Crystal	Symmetry	System	Functional	Remark	Result	experimental value
calcite-type MgCO3	-	ε_biax = +3% in the (0001) plane, all other strains zero	optB88-vdW	-	energy relative to the unstrained cell 16.41 meV/atom; mean in-plane stress, positive in tension 8.559 GPa	-
SnWSe4	P2/m	-	r²SCAN+rVV10	doubtful: it includes the strain energy of another functional's geometry	formation energy -0.32 eV per atom	-
β-CuBr	P63mc	-	DFT (PBE)	-	density 5.070 g/cm³; mean distance to the nearest neighbour 2.476 Å; lattice constant a 4.040 Å; lattice constant c 6.648 Å; mean distance from the Br site to its 4 nearest neighbours 2.480 Å	a = 4.06 Å (hP4); CuBr (F-43m): density = 5.1 g/cm³
InCu2	P-3m1	-	LAK	doubtful	mean Fermi velocity 10.32 10⁵ m/s	-